Ga on Ta's site at the 1/2⟨111⟩ 71° mixed dislocation in Ta [Im-3m] (Burgers vector 1/2⟨111⟩, line along ⟨111⟩, glide plane (110), one defect per 8.5 Å of line) was studied in PBEsol, where its distance from Ga to its nearest atom (at the core) equals 2.58 Å, its Löwdin charge of Ga (at the core) equals -0.76 e, its distance of its best site from the core's centre equals 1.4 Å and its excess Voronoi volume of its best site in the clean core equals -4.4 %.